First-principles data

Calculations on N2H4* decomposition to 2 NH2* on the (211) surface of iridium already carrying 1.6 cyclopentadienyl (Cp) groups per square nanometer (in-plane cell area 1.82 nm²) with harmonic transition-state theory on RPBE//rev-vdW-DF2 yield a log10 of the forward rate constant in s⁻¹ (200 °C) of 12.9, a log10 of the forward rate constant in s⁻¹ (300 °C) of 13.0, a log10 of the forward rate constant in s⁻¹ (400 °C) of 13.1 and a log10 of the backward rate constant in s⁻¹ (300 °C, per site at unit coverages) of -9.6.